[LAK] BaSrPdPtH₈ (Cm, monoclinic) (remark: doubtful: it includes the strain energy of another functional's geometry): E_mix (ref. Ba₂PdPtH₈ and Sr₂PdPtH₈, both C2/m) = 2.411 meV per atom